DFT results

crystal	space group	theory	volume per atom [A^3/atom]
ZnPtIrTa	I-4m2	BEEF-vdW	15.5
CdZn3SSe3	P3m1	Stillinger-Weber (force field)	23.2